First-principles data

HSE predicts that a (110) surface slab of Nb8Mo (approximately 14 Å thick, with Ti on the outermost Nb sites) has a calculated energy band gap of 0.00 eV.
HSE gives the (11-20) rhombohedral Y4SeS2 surface in R-3m (5.8 Å thick layer) (remark: doubtful: it includes the strain energy of another functional's geometry) a specific surface energy of 1.04 J m-2.
OFR2 predicts that Pd substituting for Au in FeAuSb4 in P21/c (1 in 4) has an average DOS within approximately ±0.4 eV of the Fermi level of 0.553 states/eV per atom.
MS1 predicts that the (11-20) trigonal ordered Hf0.25Zr0.5Ti0.25N surface in P3m1 (7.7 Å thick layer) has a work function of 3.77 eV.
MACE-MPA-0 (machine-learned potential) gives the neutral oxygen interstitial in cubic Ba4SrB3N6 in Im-3m (relative to the pure elements, supercell of 28 atoms) (remark: doubtful) an E_f of -2.83 eV.
r²SCAN gives monoclinic Hg4Zn2Se3Te2S in Cm a volume of 28.5 Å3/atom.
GGA-PBEsol predicts that a (001) film of Co5Ni2 (about 11 Å thick ({210} on the underlying cubic axes), with Cu for the outermost Co) has an average nearest-neighbor distance ⟨d_NN⟩ of 2.420 Å, a thickness between the outermost atoms of 10.01 Å and a d_NN between a substituted site and the rest of the film of 2.434 Å.
r²SCAN predicts that a neutral gallium antisite on the phosphorus site (site 3 of 8) in trigonal ordered Ga0.75Al0.25P in P3m1 (supercell size: 48 atoms) has a mean outward NN displacement Δr around the defect of 0.071 Å and a max. displacement of host atoms of 0.115 Å.